compound	symmetry	case	theory	remark	result	measured
Ag3Au3Sn2	P-6m2	-	WC	-	density of states N(E) averaged over approximately EF ± 0.2 eV 0.284 states/eV per atom	-
fcc Ti	-	-	DFT-LDA	-	density of states N(E) averaged over approximately EF ± 0.2 eV 1.595 states/eV per atom; average Fermi velocity 3.762 10⁵ m/s; GH 34.07 GPa; VRH Young's modulus 93.45 GPa; elastic stiffness constant C11 144.6 GPa; elastic stiffness constant C12 109.3 GPa	Ti (P63/mmc): shear modulus = 43.8 GPa (293 K, isotropic aggregate), Young's modulus = 107 GPa (in tension)
Zn3Sb2	Pn-3m	-	PBE+D4	doubtful	density of states N(E) averaged over approximately EF ± 0.2 eV 0.259 states/eV per atom	-
vanadium carbide VC	Fm-3m	in the TaC lattice	GGA-PBEsol	-	density of states N(E) averaged over approximately EF ± 0.2 eV 0.772 states/eV per atom; average Fermi velocity 3.669 10⁵ m/s; GH 109.6 GPa; VRH Young's modulus 246.9 GPa; elastic stiffness constant C11 210.3 GPa; elastic stiffness constant C12 60.31 GPa	unstrained VC (cubic face-centered, Fm-3m): Young's modulus = 431 GPa
Pt₃PdGeSi₃	Pm	-3.6% [010] uniaxial strain, lateral dimensions fixed	GGA-PBEsol	-	density of states N(E) averaged over approximately EF ± 0.2 eV 0.239 states/eV per atom; elastic strain energy 15.69 meV per atom; uniaxial stress (+ tensile, − compressive) -9.286 GPa	-
delta-WN	P-6m2	[11-20]–[0001] shear strain: +5.4%	GGA-PBE	-	density of states N(E) averaged over approximately EF ± 0.2 eV 0.539 states/eV per atom; average Fermi velocity 6.575 10⁵ m/s; elastic strain energy 10.64 meV per atom; shearing stress 5.823 GPa	-
niobium ruthenium nickel silicide NbRuNiSi₂	I-4m2	in the ZrRuNiSi₂ lattice	DFT-LDA	-	density of states N(E) averaged over approximately EF ± 0.2 eV 0.597 states/eV per atom	-
lithium niobium oxide LiNb₂O₅	Cmmm	-	GGA-PBEsol	-	density of states N(E) averaged over approximately EF ± 0.2 eV 0.198 states/eV per atom; GH 78.36 GPa; VRH Young's modulus 206.8 GPa; Voigt-Reuss-Hill Poisson ratio ν_VRH 0.319; longitudinal wave velocity of the polycrystalline aggregate 7.919 km/s; vt (polycrystal) 4.079 km/s	-
FePdCo2	P4/mmm	-	LDA (VWN)	-	density of states N(E) averaged over approximately EF ± 0.2 eV 0.933 states/eV per atom; DOS spin polarization near EF -65.13 %; largest local magnetic moment (spin contribution) 2.724 μB	-
W₂In₂BC	Amm2	-	revPBE	-	density of states N(E) averaged over approximately EF ± 0.2 eV 0.454 states/eV per atom	-
CoNi₂Cu₂ intermetallic	I4/mmm	-	WC	-	density of states N(E) averaged over approximately EF ± 0.2 eV 1.338 states/eV per atom; DOS spin polarization near EF -73.61 %; largest local magnetic moment (spin contribution) 1.694 μB	-
Fe₂PtPd intermetallic	Pmmm	-	PW91	-	density of states N(E) averaged over approximately EF ± 0.2 eV 0.639 states/eV per atom; average Fermi velocity 4.515 10⁵ m/s; DOS spin polarization near EF -50.58 %; largest local magnetic moment (spin contribution) 2.939 μB	-
lead magnesium selenide PbMgSe₂	P-6m2	in the PbCdSe₂ lattice	PBE+D3(BJ)	doubtful	density of states N(E) averaged over approximately EF ± 0.2 eV 0.241 states/eV per atom	-
Hg₂AsF	R3m	-	GGA-PBEsol	-	density of states N(E) averaged over approximately EF ± 0.2 eV 0.228 states/eV per atom	-
Zr2CuZnSi4	P-4m2	-	GGA-PBE	-	density of states N(E) averaged over approximately EF ± 0.2 eV 0.150 states/eV per atom	-
ZrTiN2	P4/mmm	-0.8% biaxial strain in the (001) plane	GGA-PBE	-	density of states N(E) averaged over approximately EF ± 0.2 eV 0.419 states/eV per atom; average Fermi velocity 7.266 10⁵ m/s; elastic strain energy 2.849 meV per atom; average in-plane stress (tensile positive) -5.212 GPa	-